Au2SrTe2 (space group P-3m1); rev-vdW-DF2 (remark: without LO-TO splitting); highest zone-center phonon frequency: 129 cm-1
Cu5LaF8 (space group I-4m2); HSE06; formation energy: -2.02 eV/atom
MgGa2Se4 (space group R-3m); r2SCAN+D3(BJ); lowest optical phonon at the zone centre (negative if imaginary): 35.94 cm⁻¹
PtSnS4 (space group P-3m1); HSE06+D3(BJ); calculated smallest direct gap: 2.282 eV
RbLiZnF6 (space group P312); vdW-DF-C09; density of states within about 0.2 eV of the Fermi level: 1.434 states/eV per atom; shear modulus (Hill average): 5.24 GPa; Young's modulus (Hill average): 14.79 GPa; elastic constant C11: 36.07 GPa; elastic constant C12: 28.81 GPa; elastic constant C13: 22.48 GPa
ferroselite (iron diselenide); r2SCANh; calculated band gap: 1.54 eV; vs lab value: band gap = 1.0 eV (orthorhombic)
Al2Ga3P4Sb (space group R3m); HSE06; mean electron effective mass: 0.37 m_e
GaIn3P2Sb2 (space group Pmm2); PET-MAD-S 1.6 (machine-learned potential) (remark: without LO-TO splitting); highest zone-center phonon frequency: 306 cm-1